First-principles data

| crystal | case | functional | remark | result |
|---|---|---|---|---|
| gaseous [CuF]2 | name: copper monofluoride dimer | ωB97M-V//ωB97X-D3(BJ) | not checked against measurements | ionization energy (adiabatic) 8.34 eV; EA_v 1.92 eV; adiabatic electron affinity (EA_a) 2.09 eV; negative-ion vertical detachment energy 2.30 eV |
| gaseous CF3CFCl | - | ωB97M-V//ωB97X-D3(BJ) | not checked against measurements | ionization energy (adiabatic) 8.86 eV |
| gaseous CFI2 | name: fluorodiiodomethyl radical | r2SCAN-D4//ωB97X-D3(BJ) | - | ionization energy (adiabatic) 7.69 eV |
| gaseous NbO(NH2)3 | name: triamidooxoniobium | B2GP-PLYP-D3(BJ)//ωB97X-D3(BJ) | not checked against measurements; a structure keeps a stray imaginary mode | ionization energy (adiabatic) 8.69 eV; adiabatic electron affinity (EA_a) -0.04 eV |
| gaseous FeCpMe(CO) | name: carbonyl(cyclopentadienyl)(methyl)iron | r2SCAN-D4//ωB97X-D3(BJ) | not checked against measurements; a ground state's spin is unsure | ionization energy (adiabatic) 7.24 eV |
| gaseous GePhCl2 | name: dichloro(phenyl)germanium | ωB97M-V//ωB97X-D3(BJ) | not checked against measurements | ionization energy (adiabatic) 7.21 eV |
| gaseous RhCl2(NH2) | name: amidodichlororhodium | B2GP-PLYP-D3(BJ)//ωB97X-D3(BJ) | not checked against measurements; a ground state's spin is unsure | ionization energy (adiabatic) 9.05 eV; EA_v 1.92 eV; adiabatic electron affinity (EA_a) 2.83 eV |
| gaseous MoOCl2(OH2) | name: aquadichlorooxomolybdenum | ωB97M-V//ωB97X-D3(BJ) | not checked against measurements | ionization energy (adiabatic) 8.09 eV |
| gaseous GeHBr | name: bromogermylene | CCSD(T)//ωB97X-D3(BJ) | not checked against measurements | ionization energy (adiabatic) 9.25 eV; EA_v 1.22 eV; adiabatic electron affinity (EA_a) 1.40 eV; negative-ion vertical detachment energy 1.52 eV |
| gaseous GeCl3(OSiH3) | name: trichloro(siloxy)germane | PBE0-D3(BJ)//ωB97X-D3(BJ) | not checked against measurements; the ion is at best metastable | ionization energy (adiabatic) 10.22 eV |
| gaseous HCl | name: hydrogen chloride | B2GP-PLYP-D3(BJ)//ωB97X-D3(BJ) | not checked against measurements | ionization energy (adiabatic) 12.58 eV |
| gaseous PH2Br | name: bromophosphine | ωB97M-V//ωB97X-D3(BJ) | not checked against measurements | ionization energy (adiabatic) 9.54 eV; adiabatic electron affinity (EA_a) 0.91 eV; negative-ion vertical detachment energy 2.50 eV |